[ωB97M-V//r²SCAN+rVV10] bulk LaCl3 (P63/m), etch reaction LaCl3(s) + 2 H2O(g) → LaCl(OH)2(g) + 2 HCl(g) (remark: only r2SCAN+rVV10 has a lab check's verdict): overall reaction energy per atom removed = 4.93 eV